formula, space group, system, method, remark, calculated minimum direct energy gap [eV], observed
CsAuBr2Cl, Cm, -1% biaxial strain in the (100) plane, HSE06@PBE, "doubtful: the step to a band edge, which was taken from another method's bands, may not hold here", 0.557, -
wurtzite ZnSe, P63mc, -, DFT (LDA), -, 1.135, "band gap 2.8 eV (wurtzite, 0 K, direct)"
Pb2ZrTiO6, I4mm, -0.8% biaxial strain in the (001) plane, DFT-PBEsol, -, 2.642, -
SnSb2Te4, -, two-dimensional crystal, RPBE, -, 0.768, -
HfSiO4, No. 166, +1.5% biaxial strain in the (0001) plane, HSE06@PBE, -, 6.306, -
CdSn2ZnO4, No. 99, -, PBE+D3(BJ), -, 1.336, -
Cd5ZnS3Se3, P3m1, -1% biaxial strain in the (0001) plane, DFT-r2SCAN, -, 1.100, -
Cs2PdC2, No. 164, at 1 GPa, mBJ, -, 2.066, -